Simulation summary

Crystal, Space group, Functional, Bulk modulus [GPa]
tetragonal BeZnS2, "P-4m2, no. 115", PET-OMat-S (machine-learned potential), 80
tetragonal Ca4BiS2Br, "I4/mmm, no. 139", PBEsol, 44
monoclinic P2S, "P2_1/m, no. 11", PET-OMat-S+D3(BJ) (machine-learned potential), 34
rhombohedral NaBa2AgBr6, "R3, no. 146", PBEsol, 18
hexagonal TiMoCAs, "P6_3mc, no. 186", PET-MAD-S 1.6 (machine-learned potential), 181
trigonal In2Al2AsSb3, "P3m1, no. 156", PET-OMAD-S (machine-learned potential), 48
triclinic Cu2TeI3Br3, "P1, no. 1", PET-OMat-S+D3(BJ) (machine-learned potential), 18
tetragonal HfNi2Si3, "P-4m2, no. 115", PBEsol, 155
TaIrSi, F-43m, LDA, 237
trigonal SrPtSO6, "P312, no. 149", PBEsol, 125
NbV2C, Cmcm, PBEsol, 262
tetragonal Y4Ga2N, "I4/mmm, no. 139", PET-MAD-S 1.6 (machine-learned potential), 75
rhombohedral CdPbO3, "R-3, no. 148", SevenNet-0 (machine-learned potential), 107
TaV2N, C2/m, HSE06, 266
monoclinic SrCa2Al2As4, "C2/m, no. 12", PET-OMat-S (machine-learned potential), 35
monoclinic CuAg2Al3O6, "C2/m, no. 12", r2SCAN, 179